DFT results

Q: What does r²SCAN give for MgTaRu2 [Fm-3m]?
A: The V/N is 15.0 Å³ per atom.

Q: What does r2SCAN+rVV10 give for C8H8N6O12 [P-1]?
A: The V/N is 10.6 Å³ per atom.

Q: What does r²SCAN give for GaSnAsO6 [P-31c]?
A: The V/N is 10.2 Å³ per atom.

Q: What does r2SCAN+rVV10 give for La8P3OTe4 [R-3m]?
A: The V/N is 29.0 Å³ per atom.